Task: estimate the r2SCAN ΔSCF on r2SCAN+rVV10 geometries result for an As atom (bonded to 3 Pt of the surface) of reacted AsH3 (split into As (on Pt) and 3 × H (on Pt)) on bare Pt(111) surface (surface coverage 0.94 nm⁻²) (remark: not checked against measurements; other products may be lower).
Answer: core-level As 3d5/2 binding-energy shift (relative to As bonded to 3 H in gaseous AsH3, after adding the adsorbate-free surface's work function) -2.16 eV, initial-state part of the As 3d5/2 shift (relative to As bonded to 3 H in gaseous AsH3, after adding the adsorbate-free surface's work function) 2.13 eV and final-state (screening) part of the As 3d5/2 shift (relative to As bonded to 3 H in gaseous AsH3, after adding the adsorbate-free surface's work function) -4.29 eV